Computed values

We ran PBEsol on the Sn solute atom at the (0001) surface of hexagonal Ru (P63/mmc) (unreconstructed, with the B step (close-packed, with a triangular microfacet), on the vicinal (01-19) surface with terraces 10.5 Å wide on average, between A and B steps in turn, one Sn per 8.1 Å of step, with Sn as an adatom on the terrace, in an fcc hollow) and found that its height above the unrelaxed terrace is 2.17 Å and its shortest Sn-Ru distance is 2.69 Å.

We ran r²SCAN on cubic GaPtLi2 (F-43m) (r2SCAN structure) and found that its ballistic conductance per area (across the (001) plane) is 0.902 ×10¹⁵ S/m², its ballistic conductance per area (across the (110) plane) is 0.856 ×10¹⁵ S/m² and its ballistic conductance per area (across the (111) plane) is 0.851 ×10¹⁵ S/m².